First-principles data

Cu2CrSe4 in I-42m / r²SCAN+rVV10 / bulk over shear modulus: 1.66 / longitudinal sound speed: 3.26 km/s / transverse sound speed: 1.88 km/s / mean sound speed: 2.09 km/s / Debye temperature: 223 K / minimum lattice thermal conductivity: 0.50 W/(m K)
CaRh₄Bi₁₂ in Im-3 / r²SCAN+rVV10 (remark: metallic, and in good metals electrons carry most of the heat) / bulk over shear modulus: 2.30 / longitudinal sound speed: 3.46 km/s / transverse sound speed: 1.82 km/s / mean sound speed: 2.03 km/s / Debye temperature: 202 K / minimum lattice thermal conductivity: 0.44 W/(m K)